Calculated properties

strontium zirconium tin oxide (Sr2ZrSnO6) [P4/mcc] / MACE-MPA-0 (machine-learned potential) / volume: 14.1 Å³/atom
Tl [P63/mmc] / revPBE / elastic tensor component C13: 16.46 GPa / elastic tensor component C33: 39.29 GPa / elastic tensor component C44: 7.16 GPa / Poisson's ratio from the Hill-averaged bulk and shear moduli: 0.398 / speed of sound (longitudinal, polycrystalline): 1.651 km s⁻¹ / speed of sound (shear waves, polycrystal): 0.681 km s⁻¹ [lab value: C13 29.9 GPa (α-Tl, hcp), C33 52.8 GPa (hexagonal, single crystal, 298 K, adiabatic), C44 7.2 GPa (hexagonal, single crystal, 298 K), Poisson's ratio 0.45 (α-Tl, hcp), longitudinal speed of sound 1630 m/s (hcp), transverse speed of sound 480 m/s]
ClK3Mo2O7 [P63/mmc] / HSE03 / calculated minimum direct energy gap: 4.366 eV
magnesium tin zinc oxide (MgSnZn2O4) [P-42m], +1.6% strain along the [001] axis, no transverse cell relaxation / PBE+D3 (remark: doubtful: it includes the strain energy of another functional's geometry) / strain energy: 0.544 meV per atom
CdGa2O4 [R3m], +3% shear strain between [1-100] and [0001] / GGA-PBE / electron effective mass m*: 0.21 m0
LiAgGeO3 [Pmm2], +0.5% uniaxial strain along [001] / GGA-PBE / volume: 14.1 Å³/atom
TaAl [P-6m2] / optB86b-vdW / calculated band gap: 0.00 eV [lab value: TaAl (phase not stated): band gap 0 eV (metallic, no gap)]
copper zinc fluoride (CuZnF3) [Cmcm], pressure: 16 GPa / PW91 (remark: doubtful) / near-Fermi-level density of states (DOS, window half-width ≈ 0.2 eV): 0.121 states/eV per atom